Formula, Symmetry, Case, Theory, DOS near E_F (about ±0.2 eV) [states/eV per atom]
Al4NbRu5, P4/mmm, -, r2SCAN+SOC, 0.569
Al5Cu4Rh(110) surface, P4/m, slab thickness = 18.6 Å, HISS, 0.209